Computed values

As8Te3S9 (space group P-1), (011) surface
functional: r2SCAN+rVV10
electron affinity at the semilocal level: 4.93 eV
semilocal IP: 5.56 eV

Cu₂GeSe₂Te (space group Imm2), neutral copper vacancy defect (VCu)
functional: r²SCAN
net moment change per monovacancy (ΔM_vac): 0.00 Bohr magnetons

C₄HfNb₃ (space group R-3m)
functional: r²SCAN
incompressibility: 295 GPa

O₆SrW₂ (space group C2/m)
functional: r2SCAN+U
shear modulus: 40 GPa
E: 105 GPa

Na₄O₁₂Ti₅ (space group C2/m)
functional: r²SCAN
total magnetic moment per atom: 0.0 Bohr magnetons per atom

calcite-type BGaO₃(10-14) slab, atoms: as cut
functional: r2SCAN+rVV10
semilocal IP: 7.93 eV
electron affinity at the semilocal level: 2.88 eV

CoMgSi₂(111) slab (space group Cmcm), non-spin-polarized
functional: r²SCAN
specific surface energy: 1.5 J/m2

Fe₇O₁₈Ti₅ (space group P1)
functional: r2SCAN+U
total magnetic moment per atom: 0.7 Bohr magnetons per atom